DFT results

1. ordered CdSb0.25P0.75 (space group Pc, monoclinic), temperature: 600, bands: hse06, carriers: holes, doping: 19: perturbation theory (r²SCAN) optical dielectric constant (AMSET input) 15.7
2. As2Se3 (space group C2/m): perturbation theory (r²SCAN) optical dielectric constant (AMSET input) 17.5
3. In6CdAs4Se4 (space group F-43m, cubic), temperature: 600, bands: hse06, carriers: holes, doping: 19: perturbation theory (r²SCAN) optical dielectric constant (AMSET input) 10.1
4. Sn4AlGaNa2 (space group P2_1, monoclinic), temperature: 900, bands: hse06, carriers: electrons, doping: 19: perturbation theory (r²SCAN) optical dielectric constant (AMSET input) 19.6
5. NbTaBaSe4 (space group Pbcm, orthorhombic), temperature: 600, bands: hse06, carriers: holes, doping: 19: perturbation theory (r²SCAN) optical dielectric constant (AMSET input) 11.9
6. stannite CdCu2SiTe4, temperature: 600, bands: hse06, carriers: electrons, doping: 19: perturbation theory (r²SCAN) optical dielectric constant (AMSET input) 10.8
7. B1 lead(II) telluride, temperature: 300, bands: hse06, carriers: holes, doping: 19: perturbation theory (r²SCAN) optical dielectric constant (AMSET input) 23.5
8. BiYTe3 (space group R-3m, rhombohedral), temperature: 600, bands: hse06, carriers: holes, doping: 19: perturbation theory (r²SCAN) optical dielectric constant (AMSET input) 13.9
9. ScCsTe2 (space group R-3m, rhombohedral), temperature: 900, bands: hse06, carriers: electrons, doping: 19: perturbation theory (r²SCAN) optical dielectric constant (AMSET input) 6.9
10. Ag3TaTe4 (space group P-43m), temperature: 600, bands: hse06, carriers: holes, doping: 19: perturbation theory (r²SCAN) optical dielectric constant (AMSET input) 6.7
11. AuSrBaSb (space group P4/nmm, tetragonal), temperature: 300, bands: hse06, carriers: holes, doping: 19: perturbation theory (r²SCAN) optical dielectric constant (AMSET input) 16.1
12. actinium phosphide (AcP) (space group Fm-3m, cubic), temperature: 600, bands: hse06, carriers: electrons, doping: 19: perturbation theory (r²SCAN) optical dielectric constant (AMSET input) 13.1